| Crystal | Space group | Case | Method | Remark | Result |
|---|---|---|---|---|---|
| gaseous HCOOMe⁻ | - | doublet, in loosely held pieces, anion of: methyl formate | ωB97X-D3(BJ) | the ion is at best metastable | ZPE 1.408 eV; lowest harmonic vibrational frequency 34 cm⁻¹; highest vibrational frequency in the harmonic approximation 3268 cm⁻¹ |
| gas-phase dissociation tBu → CMe2 + CH3 | - | parent molecule: tert-butyl radical | r²SCAN-D4//ωB97X-D3(BJ) | not checked against measurements; a ground state's spin is unsure | 0 K bond dissociation energy 4.11 eV |
| a 4-atom Ti cluster on Al(111) | - | lowest heaped or upright form | r²SCAN+rVV10 | - | minimum Ti-Ti interatomic distance in the cluster 2.57 Å; nearest-neighbor distance to a surface Al atom 2.65 Å; cluster-projected net spin moment, Hirshfeld scheme 2.6 μ_B; cluster adhesion energy referenced to the unrelaxed gas-phase cluster in its supported shape (positive means bound) 7.63 eV |
| AlF2 adsorbed on Al-terminated γ-TiAl(110) | - | - | rev-vdW-DF2 | - | Bader net charge Q_ads -0.71 e; work-function difference between the surface with and without the adsorbate, one adsorbate per 1.37 nm² 0.45 eV; highest unscaled harmonic adsorbate frequency ω_max 779 cm⁻¹ |
| MoP | #187 | freestanding (0001) thin film (t = 1.11 nm), 7 atomic layers, both faces P-terminated | PBEsol on rescaled r²SCAN geometries | this method missed its lab check on elements' work functions | work function 5.45 eV |
| TiHN* → TiN* + H* on the N/Ti-terminated TiN(100) surface | - | - | rev-vdW-DF2 | this method puts whole depositions too far uphill | energy change of the surface reaction, each species adsorbed on its own 1.04 eV |
| the gas-phase dissociative electron attachment e⁻ + GaMe2(OSiH3) → GaMe(OSiH3)⁻ + CH3 | - | - | ωB97M-V//ωB97X-D3(BJ) | not checked against measurements | Eth (thermochemical, 0 K) 1.45 eV |
| wurtzite-type GaN with yttrium substituted on 16.7% of the cation sites | - | (0001) film at +3% biaxial strain, one quasi-random Ga40Y8N48 cell, uniform polarization reversal through the layered hexagonal structure | r²SCAN+rVV10 | not checked against measurements | ΔEsw (switching barrier) 321.4 meV per formula unit; E_reversed − E_initial (dopants fixed in place) 0.2 meV per formula unit |
| gaseous SiEtF2 | - | name: ethyldifluorosilicon | ωB97M-V//ωB97X-D3(BJ) | - | adiabatic electron affinity Eea 1.72 eV |
| gas-phase dissociation MoCp(NH2)2 → MoCp(NH2) + NH2 | - | - | r²SCAN-D4//ωB97X-D3(BJ) | not checked against measurements; a ground state's spin is unsure | 0 K bond dissociation energy 3.14 eV |
| Pd2B | #58 | - | HSE06 hybrid DFT | not checked against measurements | spin-summed Fermi surface area 24.9 Å⁻²; ⟨vF⟩ 9.93 ×10⁵ m/s; electronic density of states at the Fermi energy, N(EF) 0.209 states/(eV atom) |
| Mo(110) with a single adatom | - | added Mo atom (originally bonded to 4 Mo) carrying 1 hfac, 1.75 nm² cell | r²SCAN+rVV10 | a state may be metastable | Bader charge q of the molybdenum atom 0.27 e; sum of the Bader charges of the ligands -2.23 e; outward shift of the Mo atom 0.02 Å; shortest surface bond of the Mo atom 2.36 Å; residual coordination number of the Mo atom to the surface 4 |